Simulation summary

| Formula | System | Functional | Remark | Relaxation volume [Å3] |
|---|---|---|---|---|
| face-centered cubic elemental rhodium | Mg-vacancy pair (MgRh–VRh), in the most stable geometry along its diffusion pathway | DFT (PBEsol) | this method missed its lab check | -2.5 |